First-principles data

We ran HSE06 on Ta2VS6 in C2/m and found that its theoretical minimum direct energy gap is 0.54 eV.
When V₃CrMg₂S₈ in R3̄m, rhombohedral is calculated with r2SCAN, the average Bader volume of Mg is 6.3 Å³, the average Bader volume of Cr is 9.8 Å³, the average Bader volume of V is 9.9 Å³ and the average Bader volume of S is 27.0 Å³.
We ran r2SCAN on Au₂La in P6/mmm, hexagonal and found that its wavelength of the reflectance dip is 400 nm and its reflectivity at the dip wavelength is 21 %.
We ran r2SCAN on PtRu₄Zr₅ in P4/mmm, tetragonal and found that its real relative permittivity (n² − k²) at 633 nm is 1.3 and its dielectric loss factor ε″ at 633 nm wavelength is 18.